crystal	space group	system	theory	remark	result	lab value
α-CsCl	Pm-3m, No. 221	(110) facet, film thickness 23.0 Å	r²SCAN	-	theoretical electronic band gap 5.29 eV	bulk CsCl (CsCl type, Pm-3m): band gap 8.3 eV (mostly low-temperature values)
monoclinic Al1 O4 Ta1	C2/m, No. 12	(110) facet, film thickness 10.9 Å	PBE	-	ionization potential 6.97 eV	-
tetragonal Hf1 O6 Ru1 Sr2	I4/m, No. 87	Na(Sr) center, 1 out of 6	PBEsol	-	substitution energy E_sub 3.02 eV	-
rhombohedral Ag1 Al1	R-3m, No. 166	(11-20) facet, film thickness 5.8 Å	PBE	-	N(E) within ~0.2 eV of E_F 0.315 states/eV per atom	-
monoclinic C3 Ge1 Pb2 Si3 Sn3	Cm, No. 8	-	MS2	doubtful: it includes the strain energy of another functional's geometry	energy of mixing ΔE_mix (reference states: GeSiCSn and PbSiCSn, both in space group Cm) 62.5 meV/atom	-
tetragonal YC2	-	Zr(Y) center, 1 out of 8	r²SCAN	-	lattice parameter along the a axis 3.642 Å; c 6.143 Å; average bond length at the dopant site (10 nearest neighbors) 2.540 Å; relative change in volume per atom -2.518 %	-
trigonal Na1 O1 S1 Y1	P3m1, No. 156	-	LDA	doubtful: it includes the strain energy of another functional's geometry	formation enthalpy -2.06 eV per atom	-
CsCl-type SiRu	Pm-3m	(110) surface, 4.1 Å film	PET-OMat-S (machine-learned potential)	-	E_surf 1.75 J/m^2	-
monoclinic ordered GeS0.5Se0.5	P21/m, No. 11	two-dimensional crystal, 1L	rev-vdW-DF2	-	mean nearest-neighbour (NN) spacing 2.468 Å; geometric thickness (center to center of the outermost atoms) 2.502 Å; lattice parameter along the a axis 3.837 Å; b-axis lattice constant 4.264 Å	-
rhombohedral Sb2 Se1 Te2	R3m, No. 160	two-dimensional crystal, number of layers: 2	r²SCAN+D3(BJ)	doubtful	electron affinity (EA) 4.08 eV	-
cubic Bi3 La1	Pm-3m, No. 221	(111) facet, film thickness 11.6 Å	vdW-DF2	-	work function 3.98 eV	-
triclinic Cd1 Mg2 O8 Zn5	P1, No. 1	-	MACE-MPA-0 (machine-learned potential)	-	S-wave velocity of the polycrystalline material 2.676 km/s; Debye temperature from elastic constants 383.1 K	-
trigonal C1 Hf2 N1	P-3m1, No. 164	(10-10) facet, film thickness 10.9 Å	r²SCAN	doubtful: it includes the strain energy of another functional's geometry	E_surf 2.72 J/m^2	-
orthorhombic Mo1 Ni1 Pt1	Imm2, No. 44	-	PET-OMat-S (machine-learned potential)	without LO-TO splitting	highest Γ-point phonon frequency 214 cm^-1	-
NbMoTe4	P-6m2	-	HSE06	-	theoretical electronic band gap 0.00 eV	-
rhombohedral ordered Mg0.6Zn0.4O	R-3m, No. 166	neutral V(Mg) center (site 2 of 2), calculated in a cell of 40 atoms	PBEsol	-	total spin moment m_s of the cell 1.97 Bohr magnetons; maximum spin magnetic moment on a single atom 0.221 Bohr magnetons	-